Simulation summary

According to HSE06 hybrid DFT, NaAlSe2 (I-42d) (on the lattice of AgAlSe2) has a calculated minimum direct band gap of 4.352 eV and a m_h* (harmonic average over directions) of 1.644 m0.
At the HSE06+D3 level, C10H4Cl2N2S (P-1, triclinic) (P = 1.5 GPa) shows a calculated minimum direct band gap of 2.174 eV.